crystal; symmetry; case; method; remark; isotropic ⁹¹Zr hyperfine coupling a [MHz]
monoclinic ZrO2; P21/c; vacancy of O, charge -1, spin 1/2, on the O site with 4 Zr at a mean 2.21 Å, about C1 symmetry, nucleus: Zr with 6 O at 2.11 to 2.22 Å, 3.31 Å from the atom with the most spin; PBEsol on HSE06 geometries; "hardly checked against measurements for such a metal; much of the isotropic part may be the PAW potential's error; the isotropic part is numerically unsure by about 3 MHz; the orbital term is left out, and may be large; the isotropic part lacks core polarization"; 21.3
HfZrO4; Pc; N on O's site next to a vacancy of O, polar orthorhombic phase, Hf and Zr in alternate (001) planes, charge 0, spin 1/2, on the O site with 1 Hf and 2 Zr at a mean 2.11 Å and the O site with 2 Hf and 2 Zr at a mean 2.19 Å, about C1 symmetry, nucleus: Zr with 5 O at 2.04 to 2.26 Å and 1 N at 2.07 Å, 3.93 Å from the atom with the most spin; PBEsol on HSE06 geometries; "the isotropic part is numerically unsure by about 3 MHz; the isotropic part lacks core polarization"; -18.8